DFT results

Ag1 Sn1 [R-3m, #166] by DFT-r2SCAN => crystallographic density Dx 8.603 g/cm³, average nearest-neighbor distance ⟨dNN⟩ 2.953 Å, a 3.373 Å, cell parameter along the c axis 13.32 Å, d_min(Sn–any atom) 2.953 Å
Bi2 S4 Sr1 [Cmcm, #63] by r2SCAN+D3(BJ) => crystallographic density Dx 5.797 g/cm³, average nearest-neighbor distance ⟨dNN⟩ 2.778 Å, a 4.018 Å, lattice parameter b 13.27 Å, cell parameter along the c axis 13.62 Å, d_min(Bi–any atom) 2.699 Å
F1 Ge1 H5 Rb2 [I4mm, #107] by DFT-HSE06 => crystallographic density Dx 3.056 g/cm³, average nearest-neighbor distance ⟨dNN⟩ 1.971 Å, a 5.780 Å, cell parameter along the c axis 8.704 Å, average distance from the Ge site to its 6 nearest neighbors 1.716 Å
Cu2 Mo1 Ti3 [P-3m1, #164] by DFT-r2SCAN => crystallographic density Dx 6.876 g/cm³, average nearest-neighbor distance ⟨dNN⟩ 2.667 Å, a 4.378 Å, cell parameter along the c axis 5.335 Å, average distance from the Cu site to its 14 nearest neighbors 2.853 Å
Cd2 Co1 V1 [P4/mmm, #123] by DFT-r2SCAN => crystallographic density Dx 8.256 g/cm³, average nearest-neighbor distance ⟨dNN⟩ 2.815 Å, a 3.981 Å, cell parameter along the c axis 4.249 Å, average distance from the Co site to its 12 nearest neighbors 2.879 Å
SrCl2 (strontium chloride) [Pnnm, #58] by DFT-PBEsol => crystallographic density Dx 2.691 g/cm³, average nearest-neighbor distance ⟨dNN⟩ 2.871 Å, a 6.615 Å, lattice parameter b 6.658 Å, cell parameter along the c axis 4.441 Å, average distance from the Sr site to its 6 nearest neighbors 2.875 Å [lab value: SrCl2 (Fm-3m): density 3.05 g/cm³ (288 to 298 K)]
Cu5Pt7 [P3m1] by DFT-PBEsol => crystallographic density Dx 16.93 g/cm³, average nearest-neighbor distance ⟨dNN⟩ 2.606 Å, a 2.692 Å, cell parameter along the c axis 26.31 Å, average distance from the Pt site to its 12 nearest neighbors 2.727 Å
ordered Hg0.75Mg0.25S [Amm2, #38] by DFT-PBEsol => crystallographic density Dx 6.329 g/cm³, average nearest-neighbor distance ⟨dNN⟩ 2.502 Å, a 4.141 Å, lattice parameter b 8.239 Å, cell parameter along the c axis 11.60 Å, average distance from the Mg site to its 4 nearest neighbors 2.466 Å
Li2RuO3 (lithium ruthenate) [C2/c, #15], C2-type order, 56% pairs of dissimilar atoms by DFT-r2SCAN => crystallographic density Dx 5.160 g/cm³, average nearest-neighbor distance ⟨dNN⟩ 2.011 Å, a 5.147 Å, lattice parameter b 8.630 Å, cell parameter along the c axis 5.085 Å, conventional unit cell angle β 111.8 °
As1 Cu3 S4 [P-43m, #215], +2% [001] uniaxial strain by DFT-r2SCAN => crystallographic density Dx 4.477 g/cm³, average nearest-neighbor distance ⟨dNN⟩ 2.276 Å, shortest S nearest-neighbour distance 2.270 Å, longest S–neighbour distance in the first coordination sphere 2.301 Å, mean ε_trans -0.757 % [lab value: unstrained As1 Cu3 S4 (enargite, Pmn21): density 4.4 g/cm³ (specific gravity)]
Co1 Hf1 Mn1 Rh1 [F-43m, #216] by DFT-r2SCAN => crystallographic density Dx 11.05 g/cm³, average nearest-neighbor distance ⟨dNN⟩ 2.682 Å, a 6.194 Å, average distance from the Co site to its 8 nearest neighbors 2.682 Å
Ag3In4Sn [P4mm] by DFT-r2SCAN => crystallographic density Dx 8.452 g/cm³, average nearest-neighbor distance ⟨dNN⟩ 3.058 Å, a 3.160 Å, cell parameter along the c axis 17.73 Å, average first-shell bond length around the Ag site 3.099 Å
Ca1 Cd1 Sr4 [P4/mmm, #123] by DFT-r2SCAN => crystallographic density Dx 3.010 g/cm³, average nearest-neighbor distance ⟨dNN⟩ 3.818 Å, a 4.133 Å, cell parameter along the c axis 16.25 Å, average distance from the Cd site to its 8 nearest neighbors 3.503 Å
Ba1 Bi2 Ca2 O1 Sr1 [I4mm, #107] by DFT-HSE06 => crystallographic density Dx 5.784 g/cm³, average nearest-neighbor distance ⟨dNN⟩ 2.841 Å, a 4.894 Å, cell parameter along the c axis 17.72 Å, average distance from the Bi site to its 9 nearest neighbors 3.463 Å
Ca1 In4 La1 [F-43m, #216] by DFT-r2SCAN => crystallographic density Dx 6.514 g/cm³, average nearest-neighbor distance ⟨dNN⟩ 3.240 Å, a 8.666 Å, average distance from the In site to its 6 nearest neighbors 3.064 Å
Al5 Pt2 Ti3 [P4/mmm, #123] by DFT-r2SCAN => crystallographic density Dx 7.205 g/cm³, average nearest-neighbor distance ⟨dNN⟩ 2.717 Å, a 2.887 Å, cell parameter along the c axis 18.49 Å, average first-shell bond length around the Ti site 2.951 Å
Au1 Bi1 Co6 In4 [P3m1, #156] by DFT-r2SCAN => crystallographic density Dx 9.876 g/cm³, average nearest-neighbor distance ⟨dNN⟩ 2.577 Å, a 4.302 Å, cell parameter along the c axis 12.79 Å, average distance from the Bi site to its 14 nearest neighbors 3.436 Å
NiAs-type ZrTe [P63/mmc] by DFT-r2SCAN => crystallographic density Dx 7.530 g/cm³, average nearest-neighbor distance ⟨dNN⟩ 2.931 Å, a 3.763 Å, cell parameter along the c axis 7.872 Å, average distance from the Zr site to its 6 nearest neighbors 2.931 Å [lab value: a = 3.953, c = 6.647 Å (NiAs type)]
ordered Mg0.25Hg0.75S0.5Se0.5 [R3m, #160] by DFT-r2SCAN => crystallographic density Dx 8.105 g/cm³, average nearest-neighbor distance ⟨dNN⟩ 2.751 Å, a 3.931 Å, cell parameter along the c axis 38.95 Å, average distance from the Hg site to its 6 nearest neighbors 2.821 Å
Cl1 H3 Sn1 [Cmc2_1, #36] by HSE06+D3 => crystallographic density Dx 2.748 g/cm³, average nearest-neighbor distance ⟨dNN⟩ 1.852 Å, a 7.914 Å, lattice parameter b 5.685 Å, cell parameter along the c axis 8.442 Å, average distance from the Sn site to its 3 nearest neighbors 1.688 Å
Li3 Sb2 Y1 [P-3m1, #164] by DFT-PBEsol => crystallographic density Dx 4.750 g/cm³, average nearest-neighbor distance ⟨dNN⟩ 2.784 Å, a 4.497 Å, cell parameter along the c axis 7.052 Å, average distance from the Y site to its 14 nearest neighbors 3.377 Å
Fe1 Mo3 V4 [P4/mmm, #123] by DFT-r2SCAN (remark: doubtful) => crystallographic density Dx 8.132 g/cm³, average nearest-neighbor distance ⟨dNN⟩ 2.621 Å, a 3.042 Å, cell parameter along the c axis 12.08 Å, average distance from the Fe site to its 8 nearest neighbors 2.591 Å
Cs4SrCaMg2Bi4 [Ama2] by DFT-r2SCAN => crystallographic density Dx 4.931 g/cm³, average nearest-neighbor distance ⟨dNN⟩ 3.383 Å, a 10.71 Å, lattice parameter b 10.77 Å, cell parameter along the c axis 18.02 Å
CaB2O4 [I4/m] by DFT-HSE06 => crystallographic density Dx 2.998 g/cm³, average nearest-neighbor distance ⟨dNN⟩ 1.604 Å, a 5.898 Å, cell parameter along the c axis 4.003 Å, average distance from the Ca site to its 4 nearest neighbors 2.371 Å [lab value: CaB2O4 (calciborite, Pccn): density 2.88 g/cm³ (directly measured, natural mineral)]